Al7PAs5Sb (R3m); PBEsol; hole mass (harmonic mean over directions): 0.287 m_e; shear modulus (Hill average): 38.25 GPa; Young's modulus (Hill average): 97.14 GPa; elastic constant C11: 128.3 GPa; elastic constant C12: 44.50 GPa
Sr2SiF8 (C2/m); r2SCAN+D4 (remark: doubtful); hole mass (harmonic mean over directions): 2.699 m_e
tetragonal cesium tin trichloride (I4/mcm); SCAN+rVV10; hole mass (harmonic mean over directions): 0.129 m_e
triclinic GaPOS₃ (P1); HSE06 (remark: doubtful); hole mass (harmonic mean over directions): 1.516 m_e